Simulation summary

Within DD-r²SCAN, Rh_Si in 3C-carborundum (net magnetization 0 μB (q = +1), 1 μB (q = 0)) (remark: the carrier changes its orbital on the way; from an extrapolated curve; such barriers missed their lab check, and real ones can be far lower) is found to have a classical capture barrier from the configuration-coordinate curves (electron capture at charge +1) of 0.16 eV.
Within r²SCAN+rVV10, wurtzite ZnS doped with 50% Cd on the cation sites (zero external stress, random alloy modelled by one Zn₂₄Cd₂₄S₄₈ SQS, no domain walls) (remark: not checked against measurements) is found to have an elastic constant C11 of 103 GPa, an elastic constant C12 of 58 GPa, an elastic constant C13 of 49 GPa, an elastic constant C33 of 119 GPa and an elastic constant C44 of 20 GPa.
Within HSE06, an N vacancy near the interface of SiO₂ on polar Al₀.₂₅Ga₀.₇₅N surfaces (3.9 Å into the Al0.25Ga0.75N from interface 1, the metal face, (0001), of Al0.25Ga0.75N against SiO2, at a site bonded to 2 Al + 2 Ga) (remark: one site in one model; includes a wider rearrangement of the stack; not converged with the cell's size; an unsure charge correction; this method missed its lab check) is found to have a transition level above valence band of Al0.25Ga0.75N (+3/+1) of 0.62 eV, a transition level below conduction band of Al0.25Ga0.75N (+3/+1) of 3.10 eV, a transition level above valence band of amorphous SiO2 (+3/+1) of 1.54 eV and a transition level below conduction band of amorphous SiO2 (+3/+1) of 5.93 eV.
Si on Al's site next to a vacancy of Al in zinc-blende AlAs [F-43m] (charge -2, atom: As with 3 Al at 2.40 to 2.41 Å, 2.2 Å from the defect) was studied in r²SCAN ΔSCF (remark: such values missed their lab check; one k-point can split like atoms by about 0.3 eV; less sure, as charge may have moved towards the hole), where its core-level As 3d binding-energy shift (relative to the perfect crystal) equals -1.51 eV and its final-state (screening) part of the As 3d shift (relative to the perfect crystal) equals -0.06 eV.
Within r²SCAN on r²SCAN+rVV10 geometries, an O atom (in C4H8O; bonded to C, and to Si of the surface) of reacted butanal (turned into C5H11O (with CH3 from the slab, on Si)) on a-SiO₂ capped with 2.1 trimethylsiloxy and 2.1 OH groups per nm² (surface coverage 0.69 nm⁻²) (remark: one small patch, and a learned potential made the glass; the surface is metastable, as it has a lower form; other products may be lower) is found to have a Bader charge of O (ground state) of -1.40 e, a Bader charge of O (with the core hole, counting its charge) of -0.80 e and an adsorbate's gain of Bader electrons with the core hole (which overstates the charge transfer) of 0.34.
Within r²SCAN ΔSCF on HSE06 geometries, a Si atom (bonded to 3 O at 1.63 to 1.65 Å and 1 Si at 2.50 Å; 1.2 Å from the defect's centre; 3.8 Å into the amorphous SiO2 from the interface) at an O vacancy (charge 0; 2.9 Å into the amorphous SiO2 from the interface) in a stack of bilayer of a-Al₂O₃ on top of a-SiO₂ (remark: atoms' shifts narrowly missed their lab check; one small model of the interface; the frozen core made Si's shifts 12% too large in test molecules) is found to have a core-level Si 2p binding-energy shift (relative to the mean line inside the amorphous SiO2 without the defect) of -0.62 eV.
Within DD-PBE0, interstitial O in amorphous In-Ga-Zn oxide (In:Ga:Zn = 1:1:4) (mean over sites) (remark: a learned potential made the glass; not checked against measurements; it may sooner change its charge at most sites; a lower hop is often missed) is found to have a lowest single-hop barrier (charge 0, the O-O bond passes to another pair of O) of 1.46 eV.
Pca2₁ ZrO₂ with Y on 6.25% and Nb on 6.25% of the cation sites (film orientation (001), biaxial strain +2%, one Zr₂₈Y₂Nb₂O₆₄ SQS, switching path: uniform, polar ↔ spacer layer swap) was studied in LDA (remark: not checked against measurements), where its switching barrier equals 22.7 meV per formula unit, its energy of the reversed state relative to the start, with the dopants left in place equals -1.5 meV per formula unit and its spontaneous polarization (half the charge switched along c) equals 49.6 μC/cm².
Within r²SCAN on r²SCAN+rVV10 geometries, a C atom (bonded to H, C and 2 Co) of intact adsorbed dicobalt hexacarbonyl tert-butylacetylene on fluorinated (-111) facet of m-HfO₂ (θ_F = 18.3 nm⁻²) (surface coverage 0.76 nm⁻²) (remark: the surface is metastable, as it has a lower form; a bond of the surface opens; less sure, as electrons probably drifted into a level that the hole pulls down) is found to have a Bader charge of C (with the core hole, counting its charge) of -1.22 e and an adsorbate's gain of Bader electrons with the core hole (which overstates the charge transfer) of 0.05.
Within r²SCAN+rVV10 on r²SCAN geometries, a single interstitial Ti atom in a-Ga₂O₃ (charge q = +4, average of all cells) (remark: not checked against measurements; a learned potential made the glass; a lower path may be missing) is found to have a barrier to migrate 10 Å from its lowest site of 5.10 eV.
NiCl2 adsorbed on Ni-terminated δ-Ni2Si(100) (axes b < a < c) precovered with 3.8 N(CH3)2 per nm² (1.05 nm² cell) was studied in optB88-vdW//rev-vdW-DF2 (remark: the same calculation in rev-vdW-DF2 missed its lab check on clean surfaces; the surface itself rearranges; the layer rearranges into a higher form than its reference, and a lower one may exist), where its adsorption energy (negative if bound) equals -3.28 eV and its change in adsorption energy from the clean surface (positive if weaker) equals 0.51 eV.
Re on In's site in InAl7N8 [Cm] (an ordered alloy) was studied in HSE06 (remark: spin-orbit coupling matters here, and is left out; less sure for a partly filled d or f shell; the host's gap may be too narrow), where its transition level above valence band (0/-1) equals 4.05 eV and its transition level below conduction band (0/-1) equals 0.49 eV.
Within HSE06, a nearest-neighbor Ga_Sn–F_O pair in rutile stannic oxide (charge +1, spin 1/2, about Cs symmetry, nucleus: Ga with 5 O at 1.89 to 2.18 Å, part of the defect, 2.18 Å from the atom with the most spin) (remark: the isotropic part lacks core polarization) is found to have an isotropic ⁶⁹Ga hyperfine coupling a of -33.6 MHz and an axial ⁶⁹Ga hyperfine coupling b (A∥ = a + 2b) of -0.93 MHz.
the elementary step Co(CO)₃(NO)* → Co(CO)₂(NO)* + CO* on the Co/Si termination of CoSi(100) in the presence of 13.7 preadsorbed Si atoms/nm² (1.17 nm² surface supercell) was studied in harmonic transition-state theory on optB88-vdW//rev-vdW-DF2 (remark: the same calculation in rev-vdW-DF2 missed its lab check on clean surfaces' barriers; may be too fast, as any rise to the separated fragments isn't counted), where its log10 of the reaction probability per collision from the gas (300 °C) equals 0.0.
Within r²SCAN+rVV10, strontium- and silicon-codoped wurtzite AlN, with 4.17% and 4.17% of cation sites occupied, respectively (zero stress, one Al₄₄Sr₂Si₂N₄₈ SQS supercell, best unconstrained minimum-energy path found for switching 48 f.u.) is found to have a volume per cation site (at the transition state) of 21.76 Å³, a c/a ratio (at the transition state) of 1.629 and a calculated band gap (at the transition state) of 3.40 eV.
Within binary-encounter-Bethe (BEB) theory on G0W0 levels//ωB97X-D3(BJ), gaseous Co(OAc)2 (name: bis(acetato)cobalt) (remark: not checked against measurements) is found to have a total electron-impact ionization cross section at 100 eV of 18.5 Å², a total electron-impact ionization cross section at 200 eV of 16.1 Å², a total electron-impact ionization cross section at 500 eV of 10.3 Å² and a total electron-impact ionization cross section at 1000 eV of 6.46 Å².
Within rev-vdW-DF2, the band of the symmetric Al-O stretch of O bonded to three Al (mixed with the rock of CH3 bonded to Al; one mode per cell) at the reacting site after the step O-SiMe3* + AlMe3 → O-AlMe2* + SiMe4 (earlier: SiMe3(NMe2) binds at O-H and loses NMe2 as HNMe2) on hydroxylated α-Al₂O₃(0001) surface with 15.3 bridging OH groups per nm² (1.4 nm² supercell) (remark: not checked against measurements; the product may have lower forms; less sure, as it couples to atoms that were held) is found to have an infrared intensity (per cell, field normal to the surface) of 0.5 km/mol.
Within DD-PBE0, H_i defect in amorphous Ga-Zn oxide, cation ratio Ga:Zn = 1:5 (remark: a learned potential made the glass; the activation energy is too high, to judge by measurements) is found to have a standard deviation over samples of the long-range migration barrier from the deepest site (charge +1) of 0.24 eV.
Within PBEsol ΔSCF on HSE06 geometries, a Ga atom (bonded to 4 O at 1.80 to 1.93 Å; 3.7 Å from the defect's centre; 0.9 Å into the amorphous HfO2 from the interface) at N on O's site with added H (charge +6; 1.2 Å into the amorphous In3GaZn2O8 from the interface) in a stack of bilayer of a-HfO₂ on top of a-In₃GaZn₂O₈ (remark: atoms' shifts narrowly missed their lab check; one small model of the interface; includes a wider rearrangement of the stack; atoms move off their sites) is found to have a core-level Ga 2p binding-energy shift (relative to the same atom without the defect) of 0.96 eV, an initial-state part of the Ga 2p shift (relative to the same atom without the defect) of 1.02 eV and a final-state (screening) part of the Ga 2p shift (relative to the same atom without the defect) of -0.06 eV.
Within HSE06, (Al, P) co-doped monoclinic Hf₀.₅Zr₀.₅O₂ (P21/c) with 6.25% Al and 6.25% P on the cation sites (unstressed, disorder represented by a single Hf₁₄Zr₁₄Al₂P₂O₆₄ quasirandom cell) (remark: not checked against measurements; a more distorted form of the stress-free monoclinic phase is lower) is found to have a shortest edge of the pseudocubic cell of 5.123 Å, a middle edge of the pseudocubic cell of 5.174 Å and a longest edge of the pseudocubic cell of 5.337 Å.
An O atom (of a hydroxyl; neighbours Ga at 1.93 Å (which has 5 O), In at 2.25 Å (6 O); H at 0.971 Å; 0.97 Å from the defect) at interstitial H (charge +1; as a hydroxyl; nearest metals Ga at 2.3 Å, Ga at 2.6 Å, In at 2.7 Å, Zn at 3.2 Å and In at 3.2 Å) in amorphous InGaZnO_x (In/Ga/Zn molar ratio 4/1/1) was studied in HSE06 on r²SCAN geometries (remark: such values missed their lab check; a learned potential made the glass; the sign means little, as η is near 1), where its quadrupole coupling C_Q of ¹⁷O equals 6.30 MHz and its field-gradient asymmetry η equals 0.97.
Within r²SCAN, Al_Hf in hafnium diboride [P6/mmm, No. 191] is found to have a Bader charge of Al of 2.34 e, a magnetic moment of Al of 0 μB, a relaxation volume of -3.7 Å³, a shortest Al-B distance of 2.48 Å and a shortest Al-Hf distance of 3.11 Å.
Within HSE06, a Si dangling bond (backed by two O and one Si) with added S near the interface of SiO2 on Si(001) (model 2) (0.9 Å into the amorphous SiO2 from interface 1) (remark: one site in one model; the defect moves or rebonds away from this site; the site was built around H, so may be tight; a lower structure may be missing; the passivant also bonds to other atoms; includes a wider rearrangement of the stack; its rebonding leaves an atom further out short of a bond; not checked against measurements) is found to have a binding energy (positive if bound) relative to a free S atom (Fermi level at the VBM of Si) of 2.09 eV.
Within rev-vdW-DF2 on r²SCAN+rVV10 geometries, one triplet O2 molecule in amorphous As2Se3 (at one cell's lowest site, centred 2.8 Å from the nearest atom of the undisturbed glass, closest contact O to As 3.00 Å) (remark: not checked against measurements; a learned potential made the glass; the search can miss sites where the gas takes an electron or reacts) is found to have a solution energy (from the free gas, negative if bound) of -0.17 eV.